Task: estimate the SevenNet-l3i5 (machine-learned potential) result for MgZnGa4O8 (F-43m) (+1.2% biaxial strain in the (110) plane).
Answer: energy relative to the unstrained cell 2.897 meV/atom and mean in-plane stress, positive in tension 3.557 GPa

Task: estimate the PET-OMat-S (machine-learned potential) result for TiAl3-type VPd3 (-1.2% isotropic strain within the (001) plane).
Answer: energy relative to the unstrained cell 3.246 meV/atom and mean in-plane stress, positive in tension -3.066 GPa

Task: estimate the PBEsol+D3(BJ) result for HgCdSeTe (Pmm2) (-1.5% biaxial strain in the (010) plane).
Answer: energy relative to the unstrained cell 2.816 meV/atom and mean in-plane stress, positive in tension -0.993 GPa

Q: What does DFT (PBE) give for ordered Si0.5Sn0.5 (P6_3mc, #186) (under uniaxial strain of +2% in the [1-100] direction)?
A: The energy relative to the unstrained cell is 3.241 meV/atom and the uniaxial stress, positive in tension is 1.837 GPa.

Task: estimate the DFT (PBEsol) result for BaSrTi2O6 (Fm-3m) (+1.5% uniaxial strain along [111]).
Answer: energy relative to the unstrained cell 2.444 meV/atom and uniaxial stress, positive in tension 4.344 GPa

Q: What does MACE-MPA-0 (machine-learned potential) give for SrAl2TiO6 (Imm2, #44) (-1% isotropic strain within the (010) plane)?
A: The energy relative to the unstrained cell is 2.101 meV/atom and the mean in-plane stress, positive in tension is -3.269 GPa.

Task: estimate the DFT (PBEsol) result for tetragonal zirconia (-0.75% isotropic strain within the (110) plane).
Answer: energy relative to the unstrained cell 1.764 meV/atom and mean in-plane stress, positive in tension -3.253 GPa

Q: What does EAM (force field) give for Pd4Au3Ag (C2/m) (+3% biaxial strain in the (100) plane)?
A: The energy relative to the unstrained cell is 10.47 meV/atom and the mean in-plane stress, positive in tension is 3.223 GPa.

Task: estimate the rev-vdW-DF2 result for anatase (titanium dioxide) (under uniaxial strain of -1.2% in the [001] direction).
Answer: energy relative to the unstrained cell 0.596 meV/atom and uniaxial stress, positive in tension -1.423 GPa

Task: estimate the DFT (PBE) result for Pb2SnTiO6 (I4/m, #87) (-2% isotropic strain within the (100) plane).
Answer: energy relative to the unstrained cell 10.04 meV/atom and mean in-plane stress, positive in tension -6.058 GPa

Task: estimate the PBE+D3(BJ) result for Sb2Se2Te (R-3m) (-2% biaxial strain in the (0001) plane).
Answer: energy relative to the unstrained cell 6.082 meV/atom and mean in-plane stress, positive in tension -1.766 GPa

Task: estimate the Tersoff (force field) result for GeSi5 (Pmma, #51) (under uniaxial strain of -0.8% in the [010] direction).
Answer: energy relative to the unstrained cell 0.578 meV/atom and uniaxial stress, positive in tension -1.124 GPa

Q: What does r²SCAN+D3(BJ) give for ordered SnS1.5Se0.5 (Cm, #8) (+1.5% equibiaxial strain in (100), other strain components zero)?
A: The energy relative to the unstrained cell is 5.227 meV/atom and the mean in-plane stress, positive in tension is 2.264 GPa.

Q: What does PET-OMat-S (machine-learned potential) give for Sr2HfSnO6 (I4/m, #87) (+1.5% isotropic strain within the (001) plane)?
A: The energy relative to the unstrained cell is 5.132 meV/atom and the mean in-plane stress, positive in tension is 3.888 GPa.

Task: estimate the PET-OMat-S+D3(BJ) (machine-learned potential) result for CuIn5S4Se4 (Cmm2, #35) (under uniaxial strain of -1.5% in the [010] direction).
Answer: energy relative to the unstrained cell 0.826 meV/atom and uniaxial stress, positive in tension -0.705 GPa

Q: What does EAM (force field) give for Fe3CoPt4Ni4 (Pmm2, #25) (under uniaxial strain of +1% in the [100] direction)?
A: The energy relative to the unstrained cell is 0.316 meV/atom and the uniaxial stress, positive in tension is 0.882 GPa.